At the RPBE//r2SCAN+rVV10 level, the etch step (*Si)3Si• + HBr(g) → (*Si)3SiBr + H(g) (the dangling bond taking Br from HBr) on Si(111) surface with each topmost Si atom bonded to one H atom (simulation cell of 1.15 nm²) (remark: r2SCAN+rVV10 missed its lab check on barriers; semilocal DFT tends to lower or remove radicals' barriers) shows an activation barrier (from the adsorbed state) of 0.70 eV, a transition-state energy (relative to the separated reactants) of 0.62 eV, a reverse barrier (from the adsorbed products) of 0.05 eV and an overall barrier (largest rise from any state to a later one, desorption included) of 0.70 eV.
According to HSE06-D3(BJ)//r2SCAN+rVV10, the reaction O-H* + Ru(PhEt)(Et-chd) → O-Ru(PhEt)(Et-chd·H)* (Ru(PhEt)(Et-chd) = (1-ethyl-1,4-cyclohexadiene)(ethylbenzene)ruthenium) at a full inhibitor layer of trimethoxy(propyl)silane (bound by Si(nPr)(OMe)3 + H* → SiC5H13O2* + CH4O; 2.8 per nm²) on OH-terminated amorphous SiO2 (4.1 OH nm⁻²) (A = 1.45 nm² per cell) (remark: not checked against measurements; a structure isn't fully relaxed; crowded by its periodic images; from a constrained structure, not a true saddle; one patch of a glass that a learned potential made; the slab has a lower form) has an activation barrier (from the adsorbed state) of 6.34 eV.